Calculated properties

1. SnZnP14 [Pnma], ε_[010] = +3%, uniaxial: PET-MAD-S 1.6 (machine-learned potential) cell volume per atom 21.6 Å3/atom
2. PdCrMo2N [P4/mmm]: AM05+SOC net spin moment 0.07 μB/atom
3. Al2SnO4 [Cmcm]: hybrid DFT (HSE06) computed direct gap Eg,dir 2.677 eV
4. LiAlSnPbO6 [R3]: SCAN (remark: doubtful) harmonic mean of the directional hole effective masses 2.264 m_e
5. IrSm5LaSe2 [Amm2]: DFT (PBEsol) near-Fermi-level density of states (DOS, window half-width ≈ 0.2 eV) 4.808 states/eV per atom, spin polarization near the Fermi level 86.41 %, maximum local spin moment 5.945 μB
6. AlCoIrMn [P4/nmm], uniaxial strain ∥ [001]: +2.4%, transverse dimensions constant: hybrid DFT (HSE06) net spin moment 1.34 μB/atom
7. Lu3InC [Pm-3m], +1.6% biaxial strain in the (110) plane: DFT (r2SCAN) cell volume per atom 22.2 Å3/atom
8. CrRb3H6 [Fm-3m]: DFT (PBEsol) cell volume per atom 16.6 Å3/atom
9. Ni5In [Cmmm], spins ferromagnetic: DFT (r2SCAN) (remark: doubtful) cell volume per atom 12.0 Å3/atom
10. Ga2S2Te [I41md]: PBEsol+D3(BJ) computed electronic band gap 2.07 eV
11. HfTiGe [P-62m], +1% uniaxial strain along [11-20]: PET-MAD-S 1.6 (machine-learned potential) cell volume per atom 17.8 Å3/atom
12. ReW2MoSe8 [Imm2]: rev-vdW-DF2 formation energy from the elements -0.47 eV/atom
13. PbGeO4 [Cmmm]: DFT (PBEsol) theoretical density 8.116 g/cm^3, average nearest-neighbor distance ⟨dNN⟩ 1.948 Å, lattice constant a 6.623 Å, cell parameter along the b axis 6.752 Å, c-axis length 3.146 Å, mean Pb-site bond distance (CN = 6) 2.151 Å
14. NpN [Fm-3m]: DFT (r2SCAN) (remark: doubtful) cell volume per atom 15.2 Å3/atom
15. Al4Zr2C5 [R-3m], -1.5% biaxial strain in the (10-10) plane: vdW-DF2 computed electronic band gap 0.00 eV
16. Ru6Ge2Si [P-62m]: PET-OMat-S (machine-learned potential) C44 97.75 GPa, Hill-averaged Poisson ratio 0.365, longitudinal sound velocity vl (polycrystalline) 5.614 km/s, polycrystalline transverse sound velocity 2.584 km/s, Debye temperature ΘD from the average sound velocity 361.6 K
17. Mg6SSe4Te [P3m1]: DFT-LDA (remark: doubtful: it includes the strain energy of another functional's geometry) formation energy from the elements -1.22 eV/atom
18. V7NbB8 [C2]: DFT (PBEsol) computed electronic band gap 0.00 eV
19. Fe5Si [P-62m]: MVS near-Fermi-level density of states (DOS, window half-width ≈ 0.2 eV) 0.855 states/eV per atom, spin polarization near the Fermi level -64.80 %, maximum local spin moment 2.529 μB
20. cadmium oxide [Fm-3m], +1% isotropic strain within the (001) plane: vdW-DF3-opt2 near-Fermi-level density of states (DOS, window half-width ≈ 0.2 eV) 0.225 states/eV per atom, ⟨vF⟩ 2.234 10⁵ m/s, energy relative to the unstrained structure 1.493 meV/atom, average in-plane stress (tensile positive) 1.852 GPa
21. Ag3AsS4 [Pmn21]: DFT (r2SCAN) harmonic mean of the directional hole effective masses 0.632 m_e
22. Ga4Ni5Mn [P4/mmm], at a pressure of 5 GPa: AM05 net spin moment 0.42 μB/atom
23. C2H6N10O2 [P-1], at a pressure of 4.5 GPa: GW (G0W0@HSE06) computed electronic band gap 5.78 eV
24. ScLaO2Se [Cmcm], ε_[100] = +3.6%, uniaxial: hybrid DFT (HSE06) computed direct gap Eg,dir 3.048 eV, energy relative to the unstrained structure 9.997 meV/atom, uniaxial stress (tension positive) 5.104 GPa
25. Co4MoTi3 [R-3m]: TM (remark: doubtful: it includes the strain energy of another functional's geometry) formation energy from the elements -0.24 eV/atom
26. Bi2SnBa [Cmcm], +3% isotropic strain within the (100) plane: hybrid DFT (HSE06) computed electronic band gap 0.00 eV
27. CuC2N3 [Cmcm]: r2SCAN+D3(BJ) strong-absorption onset (α = 10 μm⁻¹) 2.788 eV, reflectance R at λ = 589 nm 17.55 %, 589 nm refractive index 2.442, imaginary part of the refractive index at 589 nm 0.000, 193 nm refractive index 1.605, imaginary part of the refractive index at 193 nm 1.152
28. HfSc2MgN4 [P2/m]: DFT (r2SCAN) (remark: doubtful: two programs disagree under PBEsol) imaginary part of the refractive index at 589 nm 0.717
29. Nb3TeSe [Cmcm]: r2SCAN+D3(BJ) theoretical density 7.659 g/cm^3, average nearest-neighbor distance ⟨dNN⟩ 2.727 Å, lattice constant a 4.854 Å, cell parameter along the b axis 17.80 Å, c-axis length 4.869 Å, first-shell ⟨d⟩ at the Nb site 2.939 Å
30. Ni3PtCo2Fe4 [Amm2], at a pressure of 9 GPa: DFT (r2SCAN) d_max from Ni to its first coordination shell 2.579 Å, (V − V0)/V0 -4.319 %
31. Hf2Ir2Co2InSi [P-4m2]: PET-OMat-S (machine-learned potential) C44 29.65 GPa, Hill-averaged Poisson ratio 0.389, longitudinal sound velocity vl (polycrystalline) 4.085 km/s, polycrystalline transverse sound velocity 1.741 km/s, Debye temperature ΘD from the average sound velocity 233.3 K
32. AuK2Cs3As2 [R-3m]: hybrid DFT (HSE06) formation energy from the elements -0.45 eV/atom